| Crystal | Space group | Method | Mixing energy relative to InGaMgO₄ and InAlMgO₄ in the R3m structure [meV/atom] |
|---|---|---|---|
| In₂AlGaMg₂O₈ | Pm | PBE | -0.668 |